r2SCAN+rVV10 run on clean Ru(0001) surface, reaction MoCl5 → MoCl4* + Cl* at a full inhibitor layer of butanal (bound by butanal → C4H7O* + ½ H2; 3.8 per nm²), lateral cell area: 1.57 nm² (remark: not checked against measurements; a higher saddle may lie on the way; from a constrained structure, not a true saddle; the inhibitors move aside, over an unknown barrier; the top may be a constrained point on the way into the layer) finished: transition-state energy (relative to the separated reactants) = -1.43 eV, shift of the transition-state energy by the inhibitor (inhibited less uninhibited surface, each at its best site) = 4.39 eV
r²SCAN run on rhodium (Rh) in Fm-3m, under [111] uniaxial compressive stress (remark: run without spin, though a magnetic state lies lower at the highest stress) finished: true compressive stress (at 0.8% compressive strain) = 3.95 GPa, true compressive stress (at 2% compressive strain) = 10.2 GPa, true compressive stress (at 4% compressive strain) = 21.8 GPa, true compressive stress (at 6% compressive strain) = 34.2 GPa, true compressive stress (at 8% compressive strain) = 46.8 GPa, true compressive stress (at 10% compressive strain) = 58.6 GPa
r2SCAN+rVV10 run on clean W(110) surface, Hf(NO3)4 adsorbed on a full inhibitor layer of bis(dimethylamino)dimethylsilane (bound by SiMe2(NMe2)2 → SiC4H12N* + C2H6N*; 1.3 per nm²), lateral cell area: 1.48 nm² (remark: the adsorbed precursor is ionized, so this holds only at about one per cell) finished: shortest distance from the molecule's O to an inhibitor's H = 2.48 Å, height of the precursor's Hf above the undisturbed layer's top heavy atom = 3.0 Å, net Bader charge of the adsorbed molecule = -0.53 e
r2SCAN ΔSCF on r2SCAN+rVV10 geometries run on α-cristobalite SiO2(101) slab with single (Q3) silanols at a coverage of 4.9 nm⁻², C atom (in a molecule with no bond to the surface; bonded to H and 2 C; one of 3 alike) of intact adsorbed pyridine, adsorbed at a surface density of 0.61 × 10¹⁴ per cm² (remark: its lab check passed, but had no case like this) finished: core-level C 1s binding energy (from the vacuum level of the adsorbate-free surface, calibrated to one measured line) = 290.79 eV
r2SCAN+rVV10 run on one CO molecule on free-standing monolayer h-BN with a triangular nine-atom hole (six B and three N) whose 9 rim atoms each carry one H, in its well within the opening finished: shortest distance from the molecule's C to the sheet's B = 3.52 Å, O-C bond length in the molecule = 1.134 Å, widening of the opening (mean in-plane move of the nearest atoms away from the guest) = 0.00 Å, largest displacement of an atom of the sheet = 0.08 Å, net spin moment = 0.00 μB
ωB97M-V//ωB97X-D3(BJ) run on gaseous ZrMeF2, name: difluoro(methyl)zirconium finished: change in the cation's energy on relaxing from the neutral's geometry = -0.33 eV, change in the anion's energy on relaxing from the neutral's geometry = -0.06 eV
PBE0-D3(BJ) on r2SCAN+rVV10 geometries run on a-SiO2 with OH:Si = 1:6 (Si36O75H6 cell), one CH4 molecule (remark: not checked against measurements; the glass is a bond-switching model) finished: solution energy at the lowest site (from the free gas, negative if bound, median over 5 cells) = -0.32 eV
r²SCAN run on an O vacancy near the interface of SiO2 on Si3N4, 0.4 Å into the amorphous Si3N4 from interface 2, at a site bonded to 2 Si (remark: one site in one model; the same calculation in HSE06 missed its lab check) finished: effective correlation energy U (charge +1) = -0.77 eV
HSE06 on r2SCAN+rVV10 geometries run on PbTiO3 crystallized in a perovskite lattice, (001) film at +1% biaxial strain, space group Amm2 (remark: not checked against measurements) finished: calculated band gap = 3.20 eV
TASK on r2SCAN+rVV10 geometries run on capacitor stack at 0 V (film: wurtzite AlN (0001), both electrodes: B-terminated ZrB2 (0001)), monodomain ferroelectric 8 cation layers thick, AlB2-type ZrB2 constrained to its in-plane lattice, abrupt interfaces (remark: not checked against measurements) finished: out-of-plane electric field in the film (negative if it opposes the polarization) = 8.8 MV/cm
ωB97M-V//ωB97X-D3(BJ) run on the gas-phase dissociative electron attachment e⁻ + ZnH(OH) → ZnH⁻ + OH (remark: not checked against measurements) finished: thermochemical threshold energy at 0 K = 3.52 eV
r2SCAN-D4//ωB97X-D3(BJ) run on vapor-phase conversion of TiBr4 and SiH2Cl2 into TiHBr3 and SiHBrCl2 by exchange of ligands (remark: not checked against measurements) finished: reaction enthalpy at 298 K = 99.4 kJ/mol
r2SCAN with a full core hole run on amorphous-phase Ga2O3, O atom (neighbours Ga at 1.82 Å (which has 4 O), Ga at 1.91 Å (5 O), Ga at 1.93 Å (5 O); 2.64 Å from the defect) at an O vacancy (charge +2; the missing O was bonded to 3 Ga; nearest metals Ga at 2.6 Å, Ga at 2.8 Å, Ga at 2.8 Å, Ga at 3.0 Å and Ga at 3.2 Å), broadening of 1 eV, energy axis shifted so the ZnO peak matches experiment (remark: such values missed their lab check; a learned potential made the glass) finished: onset of the O K-edge absorption (where the cross-section reaches 0.25 Mb) = 532.73 eV, centroid of the O K-edge absorption (over 528 to 548 eV) = 538.94 eV, peak energy of the O K-edge absorption (1st of 3 peaks) = 534.7 eV, peak energy of the O K-edge absorption (2nd of 3 peaks) = 538.4 eV, peak energy of the O K-edge absorption (3rd of 3 peaks) = 544.8 eV
rev-vdW-DF2 run on Sb(OEt)3 adsorbed on bare Cu(111), coverage 0.67 per nm², intact (remark: the same calculation in r2SCAN+rVV10 missed its lab check; partly dissociated, with a bond stretched by over 18%) finished: adsorption energy (negative if bound) = -1.71 eV
r2SCAN+rVV10 run on (111) face of silicon whose topmost atoms each carry a single hydrogen atom, surface Si atom (bonded to 3 Si, and to F of the adsorbate; level with the adsorbate-free surface's top heavy atom; one of 2 alike) beside reacted ClF3 (split into ClF (with no bond to the surface) and 2 × F (on Si)), adsorbed at a surface density of 0.87 × 10¹⁴ per cm² (remark: other products may be lower) finished: shortest bond length Si-Si = 2.34 Å, longest bond length Si-Si = 2.35 Å, bond length Si-F (to the adsorbate) = 1.61 Å
PBEsol run on polar o-HfO2 with 12.5% of the cations replaced by Gd and 3.12% of the O sites left vacant as compensation, unstressed, one Hf28Gd4O62 special quasi-random structure, single-domain, long axis labelled 1, positive 3 along the polarization relative to the fluorite parent phase (remark: not checked against measurements) finished: elastic constant C44 = 74 GPa, elastic constant C55 = 54 GPa, elastic constant C66 = 99 GPa